{"compound": "hydroxylated monoclinic HfO2(-111), with 2.3 terminal OH, 2.3 bridging OH and 2.3 H2O per nm²", "system": "surface Hf atom (bonded to 7 O; 2.0 Å below the adsorbate-free surface's top heavy atom) beside reacted HCl (split into Cl (on Hf) and H (on O)), coverage 0.76 per nm²", "method": "PBEsol ΔSCF on r2SCAN+rVV10 geometries", "remark": "its lab check passed, but had no case like this; its calibration, in a metal, may not carry over; other products may be lower; less sure for a transition metal in a compound", "EB(Hf 4f7/2) (adsorbate-free surface E_vac = 0, calibrated to one experimental line) [eV]": 20.74}